N12 predicts that the neutral point defect v_Cl (site 1 of 2) in Fr2AsCl5 (I4mm, #107) (pure-element reservoirs, 32-atom supercell) (remark: doubtful: it includes the strain energy of another functional's geometry) has a defect formation enthalpy ΔHf of 1.92 eV. DFT-HSE06 gives La2Ir2Al3 intermetallic (C2/m, #12) a density of states N(E) averaged over approximately EF ± 0.4 eV of 0.456 states/eV per atom, a GH of 43.09 GPa, a Young's modulus E in the Hill approximation of 113.7 GPa, a νH of 0.320, a polycrystalline P-wave velocity of 4.378 km s⁻¹ and a polycrystalline shear wave velocity of 2.255 km s⁻¹. DFT-HSE06 gives the (100) surface of FePd3Cu (Cmcm) (7.8 Å film) a vacuum work function of 4.69 eV. DFT-HSE06 gives Hf2Zr3Ti5Zn10 (I4mm) a density of states N(E) averaged over approximately EF ± 0.4 eV of 0.366 states/eV per atom. r²SCAN+D3(BJ) gives Br2ICl (C2/m, #12) an electron effective mass of 1.52 m_0. DFT (LDA) predicts that the wolframite-type TaGaO4 (010) surface (P2/c, #13) (16.7 Å thick) has a conduction band minimum below the vacuum level of 4.65 eV. DFT-PBEsol gives Nb2Mo3 intermetallic (R-3m, #166) (remark: without LO-TO splitting) a maximum zone-center phonon frequency (no LO-TO splitting) of 248 cm-1. DFT-HSE06 predicts that the point defect Ti_Sn in A15 SnV3 (Pm-3n, #223) (dopant: Ti, 12.5%) has a density of states N(E) averaged over approximately EF ± 0.4 eV of 0.828 states/eV per atom. DFT-HSE06 predicts that the titanium tungsten niobium selenide TiW2NbSe8 (P-6m2, #187) has a density of states N(E) averaged over approximately EF ± 0.4 eV of 0.242 states/eV per atom. HSE06+D3(BJ) gives La2GeI2 (P-3m1) an electron effective mass of 0.33 m_0. DFT-PBEsol predicts that Zr4IrPt intermetallic (P4/mcc, #124) has an E_f of -0.73 eV atom⁻¹. DFT-PBEsol predicts that the PdPt5Ge2Si (010) surface (Amm2, #38) (5.7 Å thick) has a vacuum work function of 5.11 eV.